Simulation summary

Task: estimate the rev-vdW-DF2 result for CuGeSSe (Pm).
Answer: mean distance d_avg of the 3 nearest atoms from the Cu site 2.387 Å